DFT results

[PBE] tetragonal Pb₃STe₂ [I4/mmm], -1.6% biaxial strain parallel to (001) (remark: doubtful: the gap is so narrow that the bands may be inverted): hole mass (harmonic mean over directions) = 0.108 m_e
[LDA] SiGe3O8 [C2]: hole mass (harmonic mean over directions) = 2.504 m_e
[PBE] GaYN2 [P3m1] (remark: doubtful): hole mass (harmonic mean over directions) = 2.268 m_e
[LDA] trigonal Al₄Te₂SeS [P31m]: hole mass (harmonic mean over directions) = 0.336 m_e
[LDA] orthorhombic KCoO₂ [Cmme], +1% biaxial strain parallel to (001) (remark: doubtful): hole mass (harmonic mean over directions) = 0.902 m_e
[PBEsol] BPO4 [P1], -3% biaxial strain in the (001) plane, other dimensions held: hole mass (harmonic mean over directions) = 4.231 m_e, energy relative to the unstrained cell = 10.02 meV/atom, mean in-plane stress, positive in tension = -5.504 GPa
[r2SCAN] rhombohedral Ga₄Br₇ [R3̄m], +1.5% biaxial strain in (0001), no Poisson relaxation: hole mass (harmonic mean over directions) = 2.851 m_e, energy relative to the unstrained cell = 1.102 meV/atom, mean in-plane stress, positive in tension = 0.469 GPa
[rev-vdW-DF2] monoclinic Mo₄Se₅S₃ [Cm], +1% strain along [010], no Poisson relaxation: hole mass (harmonic mean over directions) = 0.896 m_e, energy relative to the unstrained cell = 1.013 meV/atom, uniaxial stress, positive in tension = 1.841 GPa